Calculated properties

According to MACE-MPA-0 (machine-learned potential), Ga₈N₃P₃Sb₂ (Cm, no. 8) has an incompressibility of 42 GPa.
According to MACE-MPA-0 (machine-learned potential), Au₂Cu₃ (Immm, no. 71) has an incompressibility of 127 GPa.
At the HSE06 level, BaSr2Zn3O6 (C2) shows an incompressibility of 96 GPa.
At the PET-MAD-S 1.6 (machine-learned potential) level, Sr8Mg (I4/mmm) shows an incompressibility of 13 GPa.